compound & case & method & remark & reaction energy (from the separated reactants to the adsorbed products) [eV] \\
\hline
bare Ru(0001) surface & reaction HfCp(NMe2)3 → C11H22HfN3* + H* (by C-H scission; HfCp(NMe2)3 = (cyclopentadienyl)tris(dimethylamido)hafnium) at a full inhibitor layer of methanethiol (bound by MeSH → CH3S* + ½ H2; 6.3 per nm²), 1.57 nm² cell & optB88-vdW//r²SCAN+rVV10 & not checked against measurements; a product has no bond to the surface, and might desorb; the inhibitors move aside, over an unknown barrier & 0.73 \\